Calculated properties

Within r2SCAN+rVV10, MgCp2 adsorbed on bare RuAl(110) (coverage 1.00 per nm², intact) (remark: partly dissociated, with a bond stretched by over 18%; at best metastable, as a reacted form is lower in r2SCAN+rVV10) is found to have a shortest bond from adsorbate Mg to surface Ru of 2.71 Å, a shortest bond from adsorbate C to surface Ru of 2.31 Å, a shortest bond from adsorbate H to surface Ru of 1.87 Å, a largest change in Mg-C bond length on adsorption of 0.623 Å, a largest change in C-H bond length on adsorption of 0.088 Å and a largest change in C-C bond length on adsorption of 0.043 Å.